TiNb2MoN4 (P3m1) by vdW-DF-cx => density of states within about 0.2 eV of the Fermi level 0.439 states/eV per atom
Cd1 Cu2 Ge1 Se2 Te2 (Fmm2, no. 42) by DFT-PBEsol => density of states within about 0.2 eV of the Fermi level 0.068 states/eV per atom, shear modulus (Hill average) 22.20 GPa, Young's modulus (Hill average) 59.19 GPa, Poisson's ratio (Hill average) 0.333, longitudinal speed of sound in a polycrystal 3.852 km/s, transverse speed of sound in a polycrystal 1.928 km/s
Ti-V-Mo compound TiVMo6 (P4/mmm, no. 123) by DFT-HSE06 => density of states within about 0.2 eV of the Fermi level 0.470 states/eV per atom
YAgCu (I4mm) by DFT (LDA) => density of states within about 0.2 eV of the Fermi level 0.414 states/eV per atom, mean Fermi velocity 5.746 10⁵ m/s
La-Ca-Au compound La3CaAu (Pm-3m, no. 221), on the lattice of Sr3CaAu by DFT-PBEsol => density of states within about 0.2 eV of the Fermi level 2.759 states/eV per atom
zinc silicide Zn2Si (Fm-3m, no. 225), -1% biaxial strain in the (001) plane by DFT-HSE06 => density of states within about 0.2 eV of the Fermi level 0.166 states/eV per atom, mean Fermi velocity 10.37 10⁵ m/s, energy relative to the unstrained cell 1.470 meV/atom, mean in-plane stress, positive in tension -1.264 GPa
As1 Sc2 Se1 (R-3m, no. 166), on the lattice of Sc2AsS by DFT-HSE06 => density of states within about 0.2 eV of the Fermi level 0.312 states/eV per atom, mean Fermi velocity 7.371 10⁵ m/s
manganese antimonide MnSb2 (I4/mcm, no. 140) by DFT-PBEsol => density of states within about 0.2 eV of the Fermi level 0.685 states/eV per atom, shear modulus (Hill average) 31.40 GPa, Young's modulus (Hill average) 82.02 GPa, elastic constant C11 134.2 GPa, elastic constant C12 25.87 GPa, elastic constant C13 43.76 GPa
ZrCrAu8 (P4/m) by r2SCAN+rVV10 => density of states within about 0.2 eV of the Fermi level 0.373 states/eV per atom, largest spin moment on one atom 3.823 μB
ScIrCoAl (F-43m) by DFT-HSE06 => density of states within about 0.2 eV of the Fermi level 0.045 states/eV per atom, shear modulus (Hill average) 122.8 GPa, Young's modulus (Hill average) 302.3 GPa, elastic constant C11 338.2 GPa, elastic constant C12 111.0 GPa, elastic constant C44 129.4 GPa
Al1 C2 Se1 Ti4 (P-6m2, no. 187), on the lattice of Ti4GaC2Se by HSE12 => density of states within about 0.2 eV of the Fermi level 0.156 states/eV per atom
Sr-Ir compound Sr2Ir (Fm-3m, no. 225) by N12 => density of states within about 0.2 eV of the Fermi level 0.891 states/eV per atom, mean Fermi velocity 3.572 10⁵ m/s
Sr-Au-Mg-Sn compound SrAu2MgSn (I-4m2, no. 119) by r2SCAN+SOC => density of states within about 0.2 eV of the Fermi level 0.523 states/eV per atom
tin titanium telluride Sn2TiTe6 (R-3, no. 148) by DFT (LDA) => density of states within about 0.2 eV of the Fermi level 0.765 states/eV per atom
ordered YP0.25Sb0.75 (Cmmm, no. 65), on the lattice of Sc4PSb3 by PBEsol+SOC => density of states within about 0.2 eV of the Fermi level 0.170 states/eV per atom
magnesium silicide Mg2Si (P-62m, no. 189) by DFT-HSE06 => density of states within about 0.2 eV of the Fermi level 0.153 states/eV per atom
indium tin antimonide InSnSb (F-43m, no. 216), on the lattice of InSnBi by PBEsol+D3(BJ) => density of states within about 0.2 eV of the Fermi level 0.437 states/eV per atom, mean Fermi velocity 6.781 10⁵ m/s
Bi2 Ge1 S1 (I-42d, no. 122) by SG4 (remark: doubtful: it relaxed to a cell whose proportions differ from the given one's by over 8%) => density of states within about 0.2 eV of the Fermi level 0.501 states/eV per atom
As1 N3 Nb3 Ta1 (Pmm2, no. 25) by HISS+SOC => density of states within about 0.2 eV of the Fermi level 0.245 states/eV per atom
Mn-Fe compound Mn5Fe (P-62m, no. 189) by DFT-r2SCAN => density of states within about 0.2 eV of the Fermi level 1.193 states/eV per atom
WNi6In (P4/mmm) by DFT-r2SCAN => density of states within about 0.2 eV of the Fermi level 0.810 states/eV per atom
Y-Pt-Al compound YPt5Al2 (I4/mmm, no. 139) by HSEsol => density of states within about 0.2 eV of the Fermi level 0.162 states/eV per atom
ordered PtNiGe0.5Si0.5 (P4mm, no. 99) by WC => density of states within about 0.2 eV of the Fermi level 0.138 states/eV per atom
nickel copper carbide Ni6Cu2C (Fm-3m, no. 225) by MS-PBEl => density of states within about 0.2 eV of the Fermi level 0.990 states/eV per atom
V-Mo-Au compound V2MoAu (P4/mmm, no. 123), on the lattice of Ti2MoAu by DFT-r2SCAN => density of states within about 0.2 eV of the Fermi level 1.179 states/eV per atom, mean Fermi velocity 2.502 10⁵ m/s
Mg-Sc-Pd compound MgSc2Pd3 (P4/mmm, no. 123) by AM05 (remark: doubtful) => density of states within about 0.2 eV of the Fermi level 0.491 states/eV per atom
HfAlC2 (P4/mmm), -1.2% uniaxial strain along [001] by HISS => density of states within about 0.2 eV of the Fermi level 0.482 states/eV per atom, mean Fermi velocity 5.136 10⁵ m/s, energy relative to the unstrained cell 2.083 meV/atom, uniaxial stress, positive in tension -4.897 GPa
ordered Zr0.5Ti0.5Zn2 (F-43m, no. 216) by SCAN+rVV10 => density of states within about 0.2 eV of the Fermi level 0.401 states/eV per atom, spin polarisation near the Fermi level 9.70 %, largest spin moment on one atom 1.259 μB
Zr-Ta-Au compound Zr5TaAu2 (P-4m2, no. 115) by BEEF-vdW => density of states within about 0.2 eV of the Fermi level 0.942 states/eV per atom
lanthanum titanium indium carbide LaTi2InC (P4/mmm, no. 123), on the lattice of LaTi2AlC by DFT-PBEsol => density of states within about 0.2 eV of the Fermi level 0.882 states/eV per atom, spin polarisation near the Fermi level 11.10 %, largest spin moment on one atom 0.157 μB
La-Ir-Cu compound LaIrCu (P-6m2, no. 187) by rSCAN => density of states within about 0.2 eV of the Fermi level 0.657 states/eV per atom, mean Fermi velocity 3.571 10⁵ m/s
La-Y-Cu compound LaYCu2 (P4/mmm, no. 123) by DFT (LDA) => density of states within about 0.2 eV of the Fermi level 0.874 states/eV per atom